Task: estimate the rev-vdW-DF2 result for the reaction Al(Me-amd)* → Al* + Me-amd* on Al/Rh-terminated RhAl(110) (Me-amd: N,N'-dimethylacetamidinate) (remark: DFT didn't follow the whole path).
Answer: Al-N separation at the saddle point for the dissociating bond 2.91 Å, imaginary frequency of the transition state (magnitude, rigid slab) 56 cm⁻¹, net Bader charge of the adsorbate at the transition state 0.07 e and ZPE correction to the forward barrier 0.00 eV

Q: What does rev-vdW-DF2 give for the dissociation of adsorbed Al(N(CH₃)₂)2Cl into adsorbed Al(N(CH₃)₂)Cl and N(CH₃)₂ on Al/Sc-terminated Al₃Sc(111)?
A: The Al-N separation at the saddle point for the dissociating bond is 2.82 Å, the imaginary frequency of the transition state (magnitude, rigid slab) is 79 cm⁻¹, the net Bader charge of the adsorbate at the transition state is -1.34 e and the ZPE correction to the forward barrier is -0.07 eV.

Task: estimate the rev-vdW-DF2 result for the Al₃Ta(110) surface reaction AlH(N(CH₃)₂) → AlH + N(CH₃)₂ (Al termination, all species adsorbed).
Answer: Al-N separation at the saddle point for the dissociating bond 2.85 Å, imaginary frequency of the transition state (magnitude, rigid slab) 62 cm⁻¹, net Bader charge of the adsorbate at the transition state -0.80 e and ZPE correction to the forward barrier -0.04 eV

Task: estimate the rev-vdW-DF2 result for the reaction Al(N(CH3)2)(Cp)* → Al(Cp)* + N(CH3)2* on Al-terminated θ-CuAl2(001).
Answer: Al-N separation at the saddle point for the dissociating bond 3.38 Å, imaginary frequency of the transition state (magnitude, rigid slab) 50 cm⁻¹, net Bader charge of the adsorbate at the transition state -0.62 e and ZPE correction to the forward barrier -0.04 eV

Q: What does rev-vdW-DF2 give for Al(N(CH₃)₂)Br(ad) → AlBr(ad) + N(CH₃)₂(ad) (γ-TiAl(110) slab, Al termination)?
A: The Al-N separation at the saddle point for the dissociating bond is 3.39 Å, the imaginary frequency of the transition state (magnitude, rigid slab) is 66 cm⁻¹, the net Bader charge of the adsorbate at the transition state is -1.12 e and the ZPE correction to the forward barrier is -0.04 eV.